Computed values

monoclinic ZrO₂, Hᵢ defect, charge 0, spin 1/2, about C1 symmetry, nucleus: Zr with 7 O at 2.05 to 2.30 Å, 5.71 Å from the atom with the most spin | HSE06 hybrid DFT (remark: hardly checked against measurements for such a metal; this charge is never the stable one; the orbital term is left out, and may be large; the isotropic part lacks core polarization) | b(⁹¹Zr) (axial hf coupling, A∥ = a + 2b): 0.39 MHz
polar orthorhombic (Pca21) HfO2 with Cr on 6.25% of the cation sites and compensating vacancies on 1.56% of the O sites, stress-free, one quasi-random Hf30Cr2O63 cell, single domain, axis 1 the long one and 3 along the polarization as counted from fluorite | GGA-PBEsol (remark: not checked against measurements) | d33: -2.6 pm/V | d31: -2.3 pm/V | d32: -1.4 pm/V | d15: -3.0 pm/V | d24: 6.5 pm/V | effective d33,f of a film clamped by its substrate, along c: -3.81 pm/V
clean Si(001)-2×1, reaction Si4H10(g) → Si2H5* + Si2H5* (dissociative adsorption; the two halves go to facing atoms of two dimer rows) at whichever two nearby dimer atoms give the lowest path (bare Si and bare Si), 2.36 nm² cell | r2SCAN+rVV10 (remark: a state with two lone dangling bonds may have a lower, spin-polarized form) | zero-point energy correction to the reaction energy from the separated reactants to the product: 0.03 eV
reaction TiCpCl3* + Si* → TiCpCl2* + SiCl* on Si-terminated C49-TiSi2(021) (axes a < c < b) | r2SCAN+rVV10//rev-vdW-DF2 (remark: the same calculation in rev-vdW-DF2 missed its lab check; a lower path, on which other bonds change too, may exist; the barrier may be too low, as DFT didn't follow the whole path) | reaction barrier referenced to the separately adsorbed reactants: 0.56 eV
initially bare Ge(100), with buckled dimers (p(2×2)), after adsorbing 0.8 O per nm², removal of one surface atom as Ge(g), 1.28 nm² cell | r2SCAN+rVV10 (remark: not checked against measurements; a rebuilt layer, which a real surface needn't reach; an upper bound) | removal energy at the easiest site found, with any ligands taken from the surface: 4.31 eV
wurtzite GaN (space group P63mc), N on Ga's site, charge +2, Cs symmetry, local vibrational mode: the 3rd highest of 7 | r2SCAN meta-GGA | harmonic vibrational wavenumber: 863 cm-1 | localised-mode wavenumber in the harmonic approximation for ¹⁵N rather than ¹⁴N on the defect's N site: 859 cm-1
O-precovered Ru(0001) (0.25 ML, hcp sites, 2×2), C atom (bonded to 3 H and N; one of 3 alike) of intact adsorbed AlH3(NMe3), adsorbed at a surface density of 0.99 × 10¹⁴ per cm² | r2SCAN on r2SCAN+rVV10 geometries (remark: at best metastable, as a reacted form is lower; the hole is probably overscreened in this small cell) | Bader charge on C in the core-hole state, including the charge of the hole: -0.79 e | number of electrons gained by the adsorbate on core-hole formation from Bader analysis, which overestimates the charge transfer: 0.25
a-HfO₂ (6.7 OH/nm²), reaction [C4H10N]* + HfCp(NMe2)3 → NMe2* + [C4H10N]Hf(C5H5)(NMe2)2 (HfCp(NMe2)3 = (cyclopentadienyl)tris(dimethylamido)hafnium) at a full inhibitor layer of butylamine (bound by BuNH2 + OH* → C4H10N* + H2O; 4.2 per nm²), less one molecule per cell,, lateral cell area: 1.19 nm² | HSE06-D3(BJ)//r2SCAN+rVV10 (remark: not checked against measurements; one patch of a glass that a learned potential made) | ΔE, separated reactants → separated products: 0.32 eV
slab of hexagonal wurtzite AlN(0001) in contact on both sides with the Ti-terminated surface of short-circuited TiB₂(0001) electrodes, 8 cation planes in the film, lattice mismatch taken up by straining the AlB₂-type TiB₂, sharp-interface monodomain model | RPBE on r2SCAN+rVV10 geometries (remark: not checked against measurements) | out-of-plane electric field in the film (negative when opposite to the polarization): 10.7 MV/cm
formation of cyclo[C(CH₃)(SiH₂)CHCHCHCH]* and H* from cyclo[C(CH₃)(SiH₃)CHCHCHCH]* on the Sc/Si-terminated ScSi(010) slab (bulk axes c < a < b) | harmonic transition-state theory on optB88-vdW//rev-vdW-DF2 (remark: the same calculation in rev-vdW-DF2 missed its lab check on barriers; the program warned about an electronic state; it probably has a faster way to split) | log10 of the forward rate constant in s⁻¹ at 200 °C: 10.8 | log10 of the forward rate constant in s⁻¹ at 300 °C: 11.3 | log10 of the forward rate constant in s⁻¹ at 400 °C: 11.6 | log10 of the reverse rate coefficient in s⁻¹ per surface site at 300 °C, for unit coverages of the reacting species: 9.2 | reactive sticking coefficient at 300 °C (log10): 0.0
α-cristobalite SiO2(101) with 4.9 F per nm², etch step (*O)SiF3 + CHF3(g) → *OCHF2 + SiF4(g) (CHF3 breaking the last Si-O back bond; once the site has reacted with 2 HF), 1.63 nm² cell | HSE06-D3(BJ)//r2SCAN+rVV10 (remark: r2SCAN+rVV10 missed its lab check on barriers) | Ea (from the adsorbed state): 2.77 eV | ΔE‡ measured from the separated reactants: 2.62 eV | reverse barrier height measured from the adsorbed product state: 2.78 eV | effective barrier (largest energy rise from an earlier to a later state along the pathway, including desorption): 2.77 eV
otherwise H-saturated Si(001)(2×1), reaction Si2H6(g) → Si2H5* + H* (dissociative adsorption; Si2H5 goes to the Ge atom and H to the Si atom) at the two atoms of one dimer (bare Si and bare Ge), 2.36 nm² slab cell | ωB97M-V//r2SCAN+rVV10 (remark: not checked against measurements) | adsorption energy before reaction, E(adsorbed) − E(separated): -0.62 eV | energy of reaction, from isolated reactants to product: -2.44 eV
protonolysis reaction TaF₅ + CH₃CH(CH₃)OH → Ta(CH₃CH(CH₃)O)F₄ + HF in the gas phase | ωB97X-D3(BJ) | R_Ta–F (reacting bond in reactant 1): 1.85 Å | BO_Mayer(Ta–F) of the reacting bond in reactant 1: 1.07 | Hirshfeld stockholder charge of the first reactant's tantalum atom: 1.04 e | d(H–O) of the reacting bond in the second reactant: 0.96 Å | H-O Mayer BO (reacting bond, reactant 2): 0.98
single N-for-O substitution in an amorphous InGaZnO₄ model obtained by cooling at 3 K ps⁻¹, where the host O had one 1.97 Å bond to Zn and three bonds to In of 2.10, 2.27 and 2.45 Å | DD-PBE0 (remark: a learned potential made the glass; not checked against measurements, and a related check on crystals missed; a single hole may be bound too weakly; one site in one model) | donor ionization energy (+1/0): 1.34 eV | charge-state transition level (0/-1) under the CBM: 1.13 eV | charge-state transition level (+1/0) referenced to the VBM: 2.16 eV | acceptor ionization energy (0/-1): 2.37 eV
isolated Na⁰–Ca⁰ atom pair, lowest electronic state identified | scalar-relativistic r2SCAN | energy of the second-lowest electron configuration found relative to the lowest at r = 3.25 Å: 0.63 eV
acetylacetone (enol) adsorbed on bare Ta(110), coverage 0.81 × 10¹⁴ cm⁻², molecular state | r2SCAN+rVV10 (remark: this method missed its lab check) | adsorption energy (negative if bound): -3.93 eV